DFT results

## Ag2ZnSiSe3S in Pmn21
HSE06 hybrid DFT results
remark: doubtful: it includes the strain energy of another functional's geometry
energy of mixing ΔE_mix (reference states: Ag₂ZnSiS₄ and Ag₂ZnSiSe₄, both in space group Pmn21): -4.739 meV/atom